Computed values

compound & space group & system & theory & result & expt. \\
\hline
Tm2V3Ge4 & P21/c, #14 & - & r2SCAN & density ρ 8.42 g cm⁻³; energy above the convex hull of competing phases -35 meV per atom; D(EF) 0.35 per eV per atom & - \\
LiTeBr4 & Cccm & no spin & r²SCAN+rVV10 & density ρ 4.32 g cm⁻³; cohesive energy 2.46 eV atom⁻¹; D(EF) 0.131 per eV per atom & - \\
PrCd2Sb & P4/mmm & - & r²SCAN+rVV10 & density ρ 7.90 g cm⁻³; energy above the convex hull of competing phases 151 meV per atom; D(EF) 0.40 per eV per atom & - \\
BaBS3 & P1 & - & r²SCAN+rVV10 & density ρ 3.24 g cm⁻³; energy above the convex hull of competing phases 55 meV per atom; cohesive energy 4.84 eV atom⁻¹ & - \\
RuIr5 & Cmmm, #65 & - & r2SCAN & density ρ 20.89 g cm⁻³; energy above the convex hull of competing phases -4 meV per atom; cohesive energy 7.02 eV atom⁻¹; D(EF) 0.76 per eV per atom & - \\
Bi24NbSb7S48 & P1, #1 & ISPIN = 1 & r²SCAN+rVV10 & density ρ 6.10 g cm⁻³; cohesive energy 3.33 eV atom⁻¹; D(EF) 0.114 per eV per atom & - \\
pyrite-type CdSe2 & - & - & r²SCAN+rVV10 & density ρ 6.14 g cm⁻³; energy above the convex hull of competing phases 18 meV per atom; cohesive energy 2.71 eV atom⁻¹ & - \\
NbCuGa2 & P4/mmm & - & r²SCAN+rVV10 & density ρ 8.46 g cm⁻³; energy above the convex hull of competing phases 17 meV per atom; cohesive energy 4.57 eV atom⁻¹; D(EF) 0.20 per eV per atom & - \\
Y3Mg2Os & Cmmm, #65 & - & r2SCAN & density ρ 5.63 g cm⁻³; energy above the convex hull of competing phases -2 meV per atom; cohesive energy 4.17 eV atom⁻¹; D(EF) 0.43 per eV per atom & - \\
Ni8Pd3As4 & Fm-3m & - & PBEsol & density ρ 9.90 g cm⁻³; energy above the convex hull of competing phases -24 meV per atom; D(EF) 0.29 per eV per atom & - \\
Cu8PdB8C31N32 & P1 & - & r2SCAN & density ρ 2.02 g cm⁻³; energy above the convex hull of competing phases 542 meV per atom; cohesive energy 5.67 eV atom⁻¹ & - \\
Ca2Pd2Sn & C2/c, #15 & - & r2SCAN & density ρ 5.99 g cm⁻³; cohesive energy 3.94 eV atom⁻¹; D(EF) 0.63 per eV per atom & - \\
CsNiAsO4 & R-3, #148 & - & r²SCAN+U & density ρ 4.75 g cm⁻³; energy above the convex hull of competing phases -29 meV per atom & - \\
Hf2Ge & I4/mcm, #140 & - & r²SCAN+rVV10 & density ρ 12.51 g cm⁻³; energy above the convex hull of competing phases -57 meV per atom; cohesive energy 6.56 eV atom⁻¹; D(EF) 0.36 per eV per atom & - \\
TlAsSe3 & P21 & - & r²SCAN+rVV10 & density ρ 5.91 g cm⁻³; energy above the convex hull of competing phases 25 meV per atom; cohesive energy 2.91 eV atom⁻¹ & - \\
Sr11Cu12MgSc12Se36 & Imm2, #44 & - & r2SCAN & density ρ 5.24 g cm⁻³; energy above the convex hull of competing phases 12 meV per atom; cohesive energy 4.53 eV atom⁻¹ & - \\
inverse perovskite Sc3AlN & - & - & r²SCAN+rVV10 & density ρ 3.44 g cm⁻³; energy above the convex hull of competing phases -80 meV per atom; cohesive energy 5.46 eV atom⁻¹; D(EF) 0.48 per eV per atom & - \\
TiBi4 & P4/mcc & - & r²SCAN+rVV10 & density ρ 10.05 g cm⁻³; energy above the convex hull of competing phases 70 meV per atom; cohesive energy 3.07 eV atom⁻¹; D(EF) 0.68 per eV per atom & - \\
Mg2SnSiAs4 & I-4, #82 & - & r²SCAN+rVV10 & density ρ 4.08 g cm⁻³; energy above the convex hull of competing phases 3 meV per atom; cohesive energy 3.42 eV atom⁻¹ & - \\
InTiS2 & R-3m, #166 & - & r2SCAN & density ρ 4.41 g cm⁻³; energy above the convex hull of competing phases 19 meV per atom; cohesive energy 4.43 eV atom⁻¹; D(EF) 0.53 per eV per atom & - \\
AgCuZnGeSe4 & I-4 & - & r²SCAN+rVV10 & density ρ 5.66 g cm⁻³; energy above the convex hull of competing phases 24 meV per atom; cohesive energy 3.36 eV atom⁻¹ & - \\
Y2Zr2N3 & C2/m & - & PBEsol & density ρ 6.32 g cm⁻³; energy above the convex hull of competing phases 17 meV per atom; D(EF) 0.36 per eV per atom & - \\
Zr2SiAsSe2 & P-4m2, #115 & - & r2SCAN & density ρ 5.93 g cm⁻³; energy above the convex hull of competing phases 44 meV per atom; cohesive energy 5.19 eV atom⁻¹; D(EF) 0.23 per eV per atom & - \\
Tc3Sb4 & C2/m, #12 & - & r2SCAN & density ρ 8.76 g cm⁻³; energy above the convex hull of competing phases 44 meV per atom; cohesive energy 4.17 eV atom⁻¹; D(EF) 0.30 per eV per atom & - \\
Ca3Al3N5 & P-1 & - & r2SCAN & density ρ 3.10 g cm⁻³; energy above the convex hull of competing phases -6 meV per atom; cohesive energy 5.12 eV atom⁻¹ & - \\
Ba3Pt2Sb3 & Cmcm & - & r2SCAN & density ρ 7.62 g cm⁻³; energy above the convex hull of competing phases 28 meV per atom; cohesive energy 4.24 eV atom⁻¹; D(EF) 0.22 per eV per atom & - \\
Cu2Ag & I4/mmm, #139 & - & r2SCAN & density ρ 9.70 g cm⁻³; energy above the convex hull of competing phases 52 meV per atom; cohesive energy 3.50 eV atom⁻¹; D(EF) 0.30 per eV per atom & - \\
YCrB4 & Pbam & - & r²SCAN+rVV10 & density ρ 5.21 g cm⁻³; energy above the convex hull of competing phases -114 meV per atom; cohesive energy 6.27 eV atom⁻¹; D(EF) 0.04 per eV per atom & density = 5.14 g/cm³ (YCrB4 type) \\
Zr4Ni3Rh & Pmm2, #25 & - & r2SCAN & density ρ 7.86 g cm⁻³; energy above the convex hull of competing phases 11 meV per atom; cohesive energy 5.80 eV atom⁻¹; D(EF) 0.68 per eV per atom & - \\
La4Rh3Si & Pmm2, #25 & - & r2SCAN & density ρ 7.59 g cm⁻³; energy above the convex hull of competing phases 58 meV per atom; cohesive energy 5.36 eV atom⁻¹; D(EF) 0.59 per eV per atom & - \\
TlCrO3 & Pnma & - & r²SCAN+U+rVV10 & density ρ 9.20 g cm⁻³; energy above the convex hull of competing phases 7 meV per atom & - \\
Ba2MgSi2O7 & P-421m & - & r2SCAN & density ρ 4.24 g cm⁻³; energy above the convex hull of competing phases -18 meV per atom; cohesive energy 6.14 eV atom⁻¹ & Ba2MgSi2O7 (phase not stated): density = 4.26 g/cm³ (Eu-doped) \\